Simulation summary

According to LDA, MgTiAuZn (space group F-43m) has a lowest ω_opt(Γ) (< 0 if imaginary) of 125.9 cm^-1. According to rMS-RPBEl, LaLuCo2Si2 (space group Imma) (remark: doubtful: it includes the strain energy of another functional's geometry) has an E_form of -0.67 eV/atom. At the r2SCAN+D3(BJ)-ATM level, ZnSc2SeS3 (space group Cm) (fixed ZnGa2SeS3 cell) shows an average high-frequency dielectric constant of 6.127 and a zero-frequency electronic refractive index (directional average) of 2.475. According to r2SCAN, CSi4 (space group I-4m2) has a lowest ω_opt(Γ) (< 0 if imaginary) of 119.3 cm^-1.